Calculated properties

optB88-vdW//rev-vdW-DF2 gives the reaction Ti(N(CH3)2)4* → Ti(N(CH3)2)3* + N(CH3)2* on Si-terminated C54-TiSi2(111) precovered with 7.7 CH3 per nm² (1.82 nm² surface supercell) (remark: the same calculation in rev-vdW-DF2 missed its lab check on clean surfaces' barriers; the surface itself rearranges; the barrier may be too high, as the path starts above the reactants' lowest state; the layer rearranges into a higher form than its reference, and a lower one may exist) an activation energy from the adsorbed reactant of 2.26 eV.
optB88-vdW//rev-vdW-DF2 gives HCHO(ads) → HCO(ads) + H(ads) on Mo(110) at a PF3 precoverage of 3.6 nm⁻² (1.12 nm² surface supercell) (remark: the same calculation in rev-vdW-DF2 missed its lab check on clean surfaces' barriers) an activation energy from the adsorbed reactant of 0.42 eV, a transition-state energy relative to the separately adsorbed products of 0.79 eV and a change in transition-state energy from the clean surface, with both energies relative to the gas of -0.09 eV.
r2SCAN+rVV10//rev-vdW-DF2 gives the reaction NH2NH* → NHNH* + H* on Ir(100) (remark: the same calculation in rev-vdW-DF2 missed its lab check) an activation energy from the adsorbed reactant of 0.71 eV.
optB88-vdW//rev-vdW-DF2 predicts that CHCHCCHCHCHCO(ads) → CHCHCCHCHCHC(ads) + O(ads) on the Rh(100) surface (remark: the same calculation in rev-vdW-DF2 missed its lab check) has an activation energy from the adsorbed reactant of 1.47 eV.
optB88-vdW//rev-vdW-DF2 predicts that cyclo[C(CH2CH3)(SiH)CHCHCHCH]* → EtCp* + SiH* on Co/Si-terminated CoSi2(110) (remark: the same calculation in rev-vdW-DF2 missed its lab check) has an activation energy from the adsorbed reactant of 0.74 eV.
RPBE//rev-vdW-DF2 gives ligand dissociation (Al(N(CH3)2)3Cl* → Al(N(CH3)2)2Cl* + N(CH3)2*) on the Al termination of NiAl(100) an activation energy from the adsorbed reactant of 0.70 eV.
RPBE//rev-vdW-DF2 predicts that CH3CH(CH3)OH(ads) → CH3C(CH3)OH(ads) + H(ads) on Ru(0001) with 1.3 nm⁻² of preadsorbed 2,3-dimethylbutadiene (1.59 nm² cell, dmbd: 2,3-dimethylbutadiene) (remark: the reactant is unbound in this method, so this means little) has an activation energy from the adsorbed reactant of 1.17 eV.
optB88-vdW//rev-vdW-DF2 predicts that the reaction CH3C* → CH3* + C* on Al-terminated D023-ZrAl3(110) (remark: the same calculation in rev-vdW-DF2 missed its lab check) has an activation energy from the adsorbed reactant of 1.33 eV.
rev-vdW-DF2 predicts that Al(C2H5)3Cl(a) → Al(C2H5)2Cl(a) + C2H5(a), RuAl(110), Al/Ru termination (remark: this method missed its lab check; a bond is so stretched that an adsorbate may be little more than its pieces) has an activation energy from the adsorbed reactant of 0.42 eV.
r2SCAN+rVV10//rev-vdW-DF2 predicts that the reaction Hf(N(CH3)2)4(NH)* → Hf(N(CH3)2)3(NH)* + N(CH3)2* on Hf/N-terminated HfN(100) (remark: the same calculation in rev-vdW-DF2 missed its lab check) has an activation energy from the adsorbed reactant of 0.69 eV.
RPBE//rev-vdW-DF2 gives the fragmentation of adsorbed Ni(CH2CHCH2)2 into Ni(CH2CHCH2) and CH2CHCH2 adspecies on Al-terminated Ni2Al3(10-11) an activation energy from the adsorbed reactant of 0.18 eV and a TS energy vs. gas-phase reactant of -1.96 eV.
RPBE//rev-vdW-DF2 predicts that CH3N(ads) → CH3(ads) + N(ads) on tetragonal MoSi2(110) (Mo/Si termination) has an activation energy from the adsorbed reactant of 1.64 eV.